Within scalar-relativistic r2SCAN, an isolated pair of neutral Mo and Ru atoms (lowest electronic state found, head-on collision, by centre-of-mass energy) (remark: not checked against measurements) is found to have an internuclear separation at closest approach for E = 1000 eV of 0.679 Å and an internuclear separation at closest approach for E = 3000 eV of 0.4812 Å.
Within r2SCAN, an O atom (bonded to 3 In and 1 Zn; 2.94 Å from the defect) at an O vacancy (charge 0; the missing O was bonded to 3 In; nearest metals In at 1.6 Å, In at 2.0 Å, In at 2.3 Å, In at 3.6 Å and In at 3.6 Å) in amorphous indium zinc oxide with an atomic In:Zn ratio of 2:1 (remark: not checked against measurements; a learned potential made the glass; it may ionize in a larger cell; with the core hole its sign may differ) is found to have an initial-state ΔBE(O 1s) vs. the O mean in the defect-free film of 0.53 eV and an initial-state contribution to the O 1s binding energy shift, referenced to the same atom with no defect present of 0.10 eV.
Within B2GP-PLYP-D3(BJ)//ωB97X-D3(BJ), the gas-phase dissociation RuCpH(CO)2 → RuH(CO)2 + Cp (remark: not checked against measurements) is found to have an energy required to break the bond at T = 0 K of 5.00 eV.
the decomposition of adsorbed SiHN(C(CH₃)(NCH₃))(CH₃) to adsorbed SiN(C(CH₃)(NCH₃))(CH₃) and adsorbed H over Cu(111) was studied in harmonic transition-state theory on rev-vdW-DF2 (remark: this method missed its lab check on barriers), where its log10 of the forward rate constant in s⁻¹ at 200 °C equals 9.2, its log10 of the forward rate constant in s⁻¹ at 300 °C equals 9.9, its log10 of the forward rate constant in s⁻¹ at 400 °C equals 10.4 and its 300 °C reverse rate constant per site at unit coverages, log10(k/s⁻¹) equals 9.7.
Within harmonic transition-state theory on optB88-vdW//rev-vdW-DF2, the loss of one I atom from adsorbed AlI₂ to the Mo(321) surface, leaving AlI* and I* (remark: the same calculation in rev-vdW-DF2 missed its lab check on barriers; a bond is so stretched that an adsorbate may be little more than its pieces; no saddle, as the path falls straight to the products) is found to have a log10 of the forward rate constant in s⁻¹ at 200 °C of 12.7, a log10 of the forward rate constant in s⁻¹ at 300 °C of 12.6 and a log10 of the forward rate constant in s⁻¹ at 400 °C of 12.5.
Within B3LYP-D4/C-PCM, the first intermediate in the aqueous cleavage of the Al-O bond of Al(OH)2(H2O)-OSi(OH)3 (a cluster model of a silicate of Al) by HF2⁻ (3 further explicit waters, etchant at 1 mol/L, a path on which the metal first binds the new group; at this point: with the bond whole and a new group other than water on the metal) is found to have an Al-O bond distance (bond to the leaving group) of 1.720 Å, a length of the new Al-F bond of 1.705 Å and an angle θ between the newly formed bond and the bond to the leaving group (LG) of 110 deg.
Within r2SCAN, an unsupported (0001) film with a thickness of 0.48 nm, made of MoP [P6̄m2, #187] (3 atomic layers, both faces P-terminated) (remark: a lower magnetic state may have been missed) is found to have a Fermi-level DOS per atom of 1.17 states/(eV atom).
the reaction Rh(acac)(CO)2* → Rh(CO)2* + acac* on Si-terminated MnP-type RhSi(011) (axes b < a < c) (acac: acetylacetonate) was studied in rev-vdW-DF2, where its breaking Rh-O bond distance at the TS equals 2.37 Å, its magnitude of the TS imaginary frequency with the slab atoms held fixed equals 33 1/cm, its net atomic Bader charges summed over the adsorbate in the transition state equals -1.21 e and its ZPE difference between transition state and initial state equals 0.00 eV.
Within LDA, a 5-layer stack of BN in Ab Bc Ab Ca Ab stacking (sites lettered from the bottom, anions in capitals) (remark: not checked against measurements) is found to have an interlayer gap d between layers 1 and 2 from the bottom, measured between facing atomic planes of 3.227 Å, an interlayer gap d between layers 2 and 3 from the bottom, measured between facing atomic planes of 3.232 Å, an interlayer gap d between layers 3 and 4 from the bottom, measured between facing atomic planes of 3.229 Å and an interlayer gap d between layers 4 and 5 from the bottom, measured between facing atomic planes of 3.224 Å.
Within ωB97M-V//ωB97X-D3(BJ), gaseous Ta(NEt)I3 (name: (ethylimido)triiodotantalum) is found to have an energy change on structural relaxation of the cation after vertical ionization of -0.22 eV and a negative-ion energy change on relaxing from the neutral's geometry of -0.37 eV.
Within transition-state theory on optB88-vdW//r2SCAN+rVV10, H2 adsorbed on Si(100)-(2×1), with one H on each dimer atom, carrying the product of MoO2Br2 → MoOBr2(H)* + O* (with what it took from the surface in brackets) (1.18 nm² cell) (remark: not checked against measurements) is found to have a log10[k_des,mol (s⁻¹)] at 150 °C of 12.2, a log10[k_des,mol (s⁻¹)] at 250 °C of 12.2, a log10[k_des,mol (s⁻¹)] at 350 °C of 12.2 and a log10[k_des,mol (s⁻¹)] at 450 °C of 12.1.
an isolated slab with 5 metal-atom layers built from bulk P21/c HfO₂ in the (1̄11) orientation (at -3% biaxial strain, bare) was studied in r2SCAN+rVV10 (remark: not checked against measurements; the k-mesh can miss a band edge), where its average bulk-based EA of the two surfaces equals 2.93 eV.
Within binary-encounter-Bethe (BEB) theory on Hartree-Fock orbitals with an ωB97M-V threshold, gaseous N2H4 (name: hydrazine) (remark: not checked against measurements) is found to have an electron energy E_max at peak ionization cross section of 81 eV.
the surface reaction Hf(NH₂)Br(ads) → Hf(HBr)(NH)(ads) on HfN(100) with Hf/N termination was studied in optB88-vdW//rev-vdW-DF2 (remark: the same calculation in rev-vdW-DF2 missed its lab check; the program warned about an electronic state; probably too high; only an estimate, as no saddle converged), where its reaction barrier measured from the adsorbed reactant equals 3.06 eV.
Within PBEsol ΔSCF on r2SCAN+rVV10 geometries, a Cl atom (in CH3AlCl; bonded to Al) of reacted AlMe2Cl (split into CH3AlCl (on O) and CH3 (on Si)) on amorphous SiO2 with 4.1 F per nm² (coverage 0.69 per nm²) (remark: its lab check passed, but had no case like this; one small patch, and a learned potential made the glass; the surface is metastable, as it has a lower form; other products may be lower) is found to have a BE(Cl 2p3/2) relative to E_vac of the surface prior to adsorption (single-line experimental calibration) of 204.87 eV.
the formation of the AlCl⁺/CF₃⁻ ion pair in electron collisions with free Al(CF₃)Cl molecules was studied in ωB97M-V//ωB97X-D3(BJ) (remark: not checked against measurements), where its 0 K thermochemical limit for the reaction equals 8.63 eV.
one He atom on free-standing monolayer 1H-WS2 with two S vacancies, one in each face and as close as they can be (in its physisorption well) was studied in HSE06-D3(BJ) on r2SCAN+rVV10 geometries, where its computed HOMO–LUMO gap at the Γ point in a periodic sheet of 79 atoms equals 1.82 eV.
Within rev-vdW-DF2, subsurface interstitial C under the Al-terminated RuAl(100) surface (1.4 C atoms/nm², most stable site up to 2.15 Å deep) (remark: this method missed its lab check on pure metals) is found to have an absorption energy E_abs (C from gaseous CH₄ minus 2 H₂, negative values exothermic) of 2.93 eV and an E_rel with respect to C_ads of 0.49 eV.
Within HSE06 ΔSCF on r2SCAN+rVV10 geometries, an O atom (in C6O6W; bonded to C; 4.3 Å above the adsorbate-free surface's top heavy atom; one of 4 alike) of reacted W(CO)6 (turned into C6H2NO6W (with NH2 from the slab, on Si)) on (0001)-oriented β-Si₃N₄ with surface concentrations of 6.0 × 10¹⁴ NH₂/cm² and 6.0 × 10¹⁴ NH/cm² (coverage 0.67 per nm²) (remark: its lab check passed, but had no case like this; other products may be lower) is found to have a BE(O 1s) relative to E_vac of the surface prior to adsorption (single-line experimental calibration) of 537.22 eV.
A Ga atom (bonded to 5 O; 3.52 Å from the defect) at an O vacancy holding one H (charge -1; as H on metal; the missing O was bonded to 3 Ga; nearest metals Ga at 1.7 Å, Ga at 1.9 Å, Ga at 2.2 Å, Ga at 2.7 Å and Ga at 3.2 Å) in amorphous Ga2O3 was studied in HSE06 on r2SCAN geometries (remark: such values missed their lab check; a learned potential made the glass; metals trap two of the electrons, and in HSE06 such forms are almost never as stable as charge +1), where its ⁷¹Ga C_Q equals -19.4 MHz.
Within ωB97X-D3(BJ), the gas-phase silylation Si(CH3)3(N(CH3)2) + SiH4 → CH3Si(CH3)2SiH3 + HN(CH3)2 is found to have a reacting Si-N bond length in reactant 1 of 1.74 Å, a Mayer bond order of the first reactant's reacting silicon–nitrogen bond of 1.07, a q(Si) (Hirshfeld, reactant 1) of 0.41 e, a reacting H-Si bond distance in reactant 2 of 1.48 Å and a MBO(H–Si) for the reacting bond in the second reactant of 0.96.
Within r2SCAN, an O atom (bonded to 2 Ga and 1 Zn; 3.18 Å from the defect) at interstitial H (charge +1; as a hydroxyl; nearest metals Ga at 2.4 Å, Ga at 2.6 Å, Zn at 2.6 Å, Zn at 2.9 Å and Ga at 3.0 Å) in InGaZnO₄ in a low-density amorphous state at 5.53 g/cm³ (remark: such values missed their lab check; a learned potential made the glass) is found to have an oxygen-17 quadrupolar coupling C_Q of 5.47 MHz and a quadrupole asymmetry parameter η of 0.51.
Within RPBE//rev-vdW-DF2, OH(ads) → H(ads) + O(ads) on RuSi(110) (CsCl type, Ru/Si termination) (remark: not checked against measurements) is found to have a reaction energy at infinite separation of the adsorbed species of 0.31 eV.
The exchange of a host Ir atom with a neighboring Ir vacancy in AlIr [Pm3̄m, #221] (2.99 Å jump with fractional vector 1, 0, 0) was studied in RPBE (remark: not checked against measurements), where its activation barrier for the jump equals 4.47 eV.
free-standing single layer of 1T-PtSe₂ with one Se atom missing was studied in HSE06 (remark: depends on the cell's size; a hybrid suits the metal reservoir poorly; not checked against measurements), where its charge-neutral formation energy relative to the elemental solid of Se equals 2.09 eV, its E_f (q = 0, Pt-rich) equals 1.31 eV and its E_f (q = 0, Se-rich) equals 2.09 eV.
Within r2SCAN, InP [F4̄3m, #216] (in compression along [111], other stresses relaxed) is found to have a true stress in compression at 12% strain of 12.6 GPa, a true stress in compression at 14% strain of 14.3 GPa, a true stress in compression at 16% strain of 15.8 GPa, a true stress in compression at 18% strain of 17.1 GPa, a true stress in compression at 20% strain of 18.2 GPa and a true stress in compression at 22% strain of 18.8 GPa.
Within PBE0-D3(BJ)//ωB97X-D3(BJ), the silylation channel of the gas-phase Nb(CH₃O)₅ + Si₂H₆ reaction leading to Nb(CH₃O)₄(SiH₃) + SiH₃OCH₃ (remark: not checked against measurements) is found to have a ΔH_r(T = 298 K) of 27.9 kJ/mol.
H interstitial in an amorphous In-Ga mixed oxide (In:Ga = 1:5 by moles of metal) (charge +1, as a hydroxyl whose O is bonded to Ga at 1.87 Å, In at 2.19 Å, with the next O 1.7 Å from H) was studied in r2SCAN (remark: a learned potential made the glass; this method's wavenumbers just missed their lab check), where its harmonic O-H stretching frequency equals 3050 1/cm, its O-H bond length equals 0.999 Å and its net atomic charge of H from Bader analysis equals 0.63 e.
Within r2SCAN, an O atom (bonded to 2 In and 1 Ga; 2.41 Å from the defect) at an O vacancy holding one H (charge +1; as H on metal; the missing O was bonded to 3 In; nearest metals In at 2.0 Å, In at 2.1 Å, In at 2.5 Å, Ga at 3.2 Å and In at 3.5 Å) in amorphous In-Ga oxide (In:Ga = 1:1) (remark: not checked against measurements; a learned potential made the glass; without the cell's charged background, about 0.2 eV higher per unit of positive charge; with the core hole its sign may differ) is found to have an initial-state ΔBE(O 1s) vs. the O mean in the defect-free film of -0.01 eV and an initial-state contribution to the O 1s binding energy shift, referenced to the same atom with no defect present of 0.44 eV.
Within r2SCAN with half a core hole, an O atom (of a hydroxyl; neighbours Zn at 1.98 Å (which has 4 O), In at 2.17 Å (5 O), Zn at 2.33 Å (5 O); H at 0.996 Å; 1.0 Å from the defect) at interstitial H (charge +1; as a hydroxyl; nearest metals Zn at 2.5 Å, In at 2.6 Å, Zn at 2.6 Å, Zn at 2.6 Å and Zn at 2.6 Å) in amorphous indium zinc oxide with an atomic In:Zn ratio of 1:3 (remark: such values missed their lab check; a learned potential made the glass) is found to have a shift in the O K-edge absorption threshold with respect to the same atom without the defect of 1.96 eV and a centre-of-gravity shift of the O K-edge absorption spectrum with respect to the same atom in the defect-free cell of 1.24 eV.
Ca+Hf co-substituted GaN in the zinc blende structure (cation site fractions: Ca 25%, Hf 25%) (stress-free, one quasi-random Ga24Ca12Hf12N48 cell) was studied in LDA (remark: not checked against measurements), where its energy referenced to the wurtzite polymorph equals 100.8 meV per formula unit.
Within ωB97M-V//ωB97X-D3(BJ), gaseous Ti(OH)3 (name: trihydroxotitanium) is found to have an energy change on structural relaxation of the cation after vertical ionization of -0.36 eV.